DFT results

1. triclinic Ti5HfN6 (No. 2), point defect Nb_Ti (site 1 of 3), 1/15 substitution: DFT (r2SCAN) DOS within ~0.4 eV of E_F 0.393 states/eV per atom
2. tetragonal CuZrSiAs (No. 129), point defect Cu_Si^{×}, 32-site supercell: DFT-PBEsol DOS within ~0.4 eV of E_F 0.240 states/eV per atom
3. tetragonal cupric oxide (CuO) (No. 131): DFT-PBE DOS within ~0.4 eV of E_F 0.584 states/eV per atom
4. tetragonal ThGeTe (No. 139), point defect Sn_Ge, doped with 25% tin: TPSS (remark: doubtful) DOS within ~0.4 eV of E_F 0.252 states/eV per atom
5. hafnium indium carbide MAX phase, point defect P_C, 1/8 substitution: DFT (LDA) DOS within ~0.4 eV of E_F 0.309 states/eV per atom
6. trigonal VScS2Se2 (No. 156), point defect N_S (next to 3 V), 1/8 substitution: rev-vdW-DF2 DOS within ~0.4 eV of E_F 0.468 states/eV per atom, DOS spin polarization near E_F -2.59 %, cell spin magnetic moment 1.64 μ_B, maximum spin magnetic moment on a single atom 0.446 μ_B
7. Al2CoCu (P4/mmm), Mn substituting for Al, 25% Mn: BLYP DOS within ~0.4 eV of E_F 0.465 states/eV per atom, DOS spin polarization near E_F 2.97 %, cell spin magnetic moment 4.844 μ_B, maximum spin magnetic moment on a single atom 3.264 μ_B
8. hexagonal MoVS2Se2 (No. 187): PBE+D3(BJ) DOS within ~0.4 eV of E_F 0.272 states/eV per atom, DOS spin polarization near E_F -9.96 %, maximum spin magnetic moment on a single atom 0.749 μ_B
9. Si2CGe (P-4m2), neutral C-on-Ge antisite, 32-atom cell: PBE+D3(BJ) DOS within ~0.4 eV of E_F 0.164 states/eV per atom
10. orthorhombic Mo2WNb2 (No. 42): DFT (r2SCAN) DOS within ~0.4 eV of E_F 0.599 states/eV per atom
11. L12 trinickel silicide: DFT (LDA) (remark: doubtful) DOS within ~0.4 eV of E_F 0.499 states/eV per atom
12. Ru3Pt (P-6m2), under -1% of biaxial strain in the (0001) plane: DFT-PBEsol DOS within ~0.4 eV of E_F 1.016 states/eV per atom
13. full-Heusler Co2MnSi, point defect V_Si^{×}, 32-site supercell: DFT (LDA) DOS within ~0.4 eV of E_F 0.551 states/eV per atom, DOS spin polarization near E_F 51.54 %, cell spin magnetic moment 36 μ_B, maximum spin magnetic moment on a single atom 2.681 μ_B
14. WAs (P63mc): revPBE DOS within ~0.4 eV of E_F 0.950 states/eV per atom
15. trigonal Zr2HfCN2 (No. 156), point defect H_i^{×}, 24-site supercell: DFT-PBE DOS within ~0.4 eV of E_F 0.294 states/eV per atom
16. monoclinic HfBaGe2Cl (No. 9), point defect Sn_Ge (4-fold site), doped with 25% tin: DFT-PBEsol DOS within ~0.4 eV of E_F 0.441 states/eV per atom